compound & system & method & remark & result \\
\hline
aqueous oxidation of the Si-H bond of Si(BH3⁻)(SiH3)(OH)-H (a cluster model of silicon with boron) by H2O2 & oxidation by a one-step mechanism, 1 mol dm⁻³ etchant, 3 explicit water molecules added & r²SCAN-D4/SMD//B3LYP-D4 & this method missed its lab check; B3LYP-D4 and ωB97M-V disagree, so the saddle may be misplaced & ΔG‡(25 °C, largest rise from reactants or any earlier minimum) 71.2 kJ mol⁻¹; log10 of the per-bond transition state theory rate in s⁻¹ at 25 °C in 1 M etchant 0.3 \\
Al–N bond cleavage by aqueous HF in [Al(OH)₃–NH₂]⁻ (a cluster model of AlN in alkaline solution) & plus 3 explicit H2O, etchant conc. 1 M, route beginning with attachment of the incoming group to the metal & PBE0-D3(BJ)/SMD//B3LYP-D4 & this method missed its lab check; the metal has fewer neighbors than in many solids, so may react far more easily than its film; the metal may hold too few waters; ωB97M-V's barriers on metals are below measured ones & ΔG‡(25 °C, largest rise from reactants or any earlier minimum) 11.0 kJ mol⁻¹; log10 of the per-bond transition state theory rate in s⁻¹ at 25 °C in 1 M etchant 10.9 \\
Si-O bond-breaking step in wet etching of low-k SiCOH (modeled by the Si(CH₃)₂(OH)-OH cluster) by H₃PO₄ in water & 1 M etchant, +3 explicit H2O, direct reaction, no adduct formed & ωB97M-V/C-PCM//B3LYP-D4 & this method missed its lab check & ΔG‡(25 °C, largest rise from reactants or any earlier minimum) 92.9 kJ mol⁻¹; log10 of the per-bond transition state theory rate in s⁻¹ at 25 °C in 1 M etchant -3.5 \\
the aqueous oxidation of the Si-Si bond of Si(OH)3-SiH3 (a cluster model of silicon) by H2O2 & no further explicit waters, etchant at 1 mol/L, an alternative to the lowest path found, one-step oxidation & r²SCAN-D4/SMD//B3LYP-D4 & this method missed its lab check; a closed shell was kept, though an open one is lower & ΔG‡(25 °C, largest rise from reactants or any earlier minimum) 84.8 kJ mol⁻¹ \\